Computed values

According to DD-RSH-CAM, the hydrogen interstitial in TiGeO₄ in P2₁/c, monoclinic (remark: further charges may be stable) has an ε(+/0) − E_v of 3.40 eV and an E_c − ε(+/0) of 0.83 eV. According to r2SCAN+rVV10, a neutral nitrogen vacancy in C₁₆H₁₂Ag₂N₈ in P-1, triclinic (Wyckoff position 2i (0.29, 0.54, 0.6), N-rich limit) has a formation energy without structural relaxation of 5.62 eV and a total moment difference (final − initial) of 1 μ_B.